Computed values

r2SCAN+rVV10 run on ordered W0.5Mo0.5Ni (space group P4/mmm, No. 123) finished: density of states within about 0.4 eV of the Fermi level = 0.912 states/eV per atom
DFT-HSE06 run on LaYFe2CSi2 (space group Cm, No. 8) finished: density of states within about 0.4 eV of the Fermi level = 0.291 states/eV per atom, shear modulus (Hill average) = 73.57 GPa, Young's modulus (Hill average) = 180.7 GPa, highest zone-centre vibration of the computed cell = 809.9 cm⁻¹, energy of mixing from Y2Fe2CSi2 and La2Fe2CSi2 in the C2/m structure = 27.05 meV/atom, Poisson's ratio (Hill average) = 0.228
DFT-PBEsol run on Y6BiO12 (space group R-3, No. 148) finished: density of states within about 0.4 eV of the Fermi level = 0.577 states/eV per atom
WC run on TiN, La dopant on a Ti site (LaTi), 1/27 substitution finished: density of states within about 0.4 eV of the Fermi level = 0.402 states/eV per atom
DFT-r2SCAN run on MgCo6Zn6 (space group C2/m, No. 12), Au dopant on a Co site (AuCo) (site 1 of 2), 1/12 substitution finished: density of states within about 0.4 eV of the Fermi level = 0.484 states/eV per atom, spin polarisation near the Fermi level = -32.59 %, net spin moment of the cell = 15.26 μB, largest spin moment on one atom = 1.637 μB
DFT-HSE06 run on Mg2NbIn (space group P4/mmm), Zn substituting for In, 1 in 8 finished: density of states within about 0.4 eV of the Fermi level = 0.304 states/eV per atom
DFT-HSE06 run on Sr3Cu2Zn2As4 (space group P-3m1, No. 164), neutral Cu on the As site (CuAs) (3-fold site), cell size N_atoms = 33 finished: density of states within about 0.4 eV of the Fermi level = 0.175 states/eV per atom
DFT-r2SCAN run on L12 Pt3Sn (space group Pm-3m), Cu substituting for Sn, 1 in 8 finished: density of states within about 0.4 eV of the Fermi level = 0.487 states/eV per atom